DFT results

TPSS gives O substituting for N in a sheet of BN (1 in 16) a net spin moment of the cell of 1 μB and a largest spin moment on one atom of 0.073 μB.